When Ta4CoAs (I422) is calculated with r2SCAN meta-GGA, the plasma frequency is 1.65 eV, the rms Fermi velocity is 2.48 ×10⁵ m/s, the resistivity times mean free path is 50.3 ×10⁻¹⁶ Ω m², the lowest plasma frequency is 1.50 eV, the highest plasma frequency is 1.91 eV and the resistivity times mean free path along best axis is 41.3 ×10⁻¹⁶ Ω m².
We ran r2SCAN meta-GGA on LaGaIrO6 (P-31c) and found that its mean spins with what they induce (Ir) is 2.83 μB.